Simulation summary

zinc-blende AlSb, (110) surface, d_slab = 13.1 Å by PBEsol+D3 -> surface formation energy 0.77 J/m2
WMoSeTe3 [Cm] by rev-vdW-DF2 -> calculated widest gap in the density of states around EF 0.647 eV, calculated energy of the lowest unoccupied state relative to the highest occupied state 0.647 eV